Simulation summary

- one Mo atom filling a monovacancy 4.4 Å beneath the Ir(111) surface: RPBE on rescaled rev-vdW-DF2 geometries (remark: the same calculation in rev-vdW-DF2 missed its lab check on pure metals) ΔE_sub (Mo from Mo(s), Ir to Ir(s)) -1.24 eV
- Mo in place of one Si atom in the top plane of the Si-terminated Mo3Si(110) surface: BEEF-vdW on rescaled rev-vdW-DF2 geometries (remark: the same calculation in rev-vdW-DF2 missed its lab check on pure metals) ΔE_sub (Mo from Mo(s), Si to Si(s)) 2.61 eV, impurity segregation energy, E(this site) − E(same site type 3.2 Å deep) 0.47 eV
- substitutional W on one Si site 4.5 Å below the Si-terminated CoSi2(111) surface: BEEF-vdW on rescaled rev-vdW-DF2 geometries (remark: the same calculation in rev-vdW-DF2 missed its lab check on pure metals; the thin clean slab is slightly more stable with its upper planes slid) ΔE_sub (W from W(s), Si to Si(s)) 0.92 eV, impurity segregation energy, E(this site) − E(same site type 6.1 Å deep) 0.02 eV
- Hf in place of one Ta atom 0.8 Å below the Si-terminated TaSi2(10-12) surface: BEEF-vdW on rescaled rev-vdW-DF2 geometries (remark: the same calculation in rev-vdW-DF2 missed its lab check on pure metals) ΔE_sub (Hf from Hf(s), Ta to Ta(s)) -0.19 eV, impurity segregation energy, E(this site) − E(same site type 4.2 Å deep) -0.26 eV